First-principles data

Crystal; Symmetry; System; Method; Remark; Result
AuCu2Zn; Pmm2, No. 25; zinc-site indium (In_{Zn}), 1 of 8 replaced; HSE06 hybrid DFT; -; density of states within about 0.4 eV of the Fermi level 0.236 states/eV per atom
Mn3Co8Si5; Pm-3m, No. 221; neutral cobalt-on-silicon antisite (Co_{Si}) (site 1 of 3), 32 atoms per supercell; GGA-PBEsol; -; "density of states within about 0.4 eV of the Fermi level 0.483 states/eV per atom; spin polarisation near the Fermi level 15.65 %; net spin moment of the cell 35.01 μB; largest spin moment on one atom 2.960 μB"
La2Pd3Zn4Al; P-4m2, No. 115; neutral helium interstitial (He_{i}), vs. pure elements, 30 atoms/cell; r2SCAN meta-GGA; -; formation energy 1.77 eV
SrPtIn; Pnma; (010) surface, 9.1 Å film; HSE06 hybrid DFT; -; work function 3.14 eV
elpasolite Cs2NaCeCl6; -; cesium-site barium (Ba_{Cs}), 1 of 8 replaced; HSE06 hybrid DFT; -; "calculated gap between filled and empty levels 0.218 eV; net spin moment of the cell 5 μB; largest spin moment on one atom 1.070 μB"
SnGe4Si; P3m1, No. 156; germanium-site bismuth (Bi_{Ge}) (next to 1 Si and 3 Sn), 1 of 16 replaced; WC; doubtful: it includes the strain energy of another functional's geometry; substitution energy 1.04 eV
(0001) Mg2CoSn surface; P63/mmc, No. 194; 8.6 Å thin film; HSE06 hybrid DFT; doubtful: it includes the strain energy of another functional's geometry; surface energy 0.88 J/m²
C15 NbCr2; Fd-3m; In substituting for Cr, 1 in 16; GGA-PBEsol; -; density of states within about 0.4 eV of the Fermi level 0.988 states/eV per atom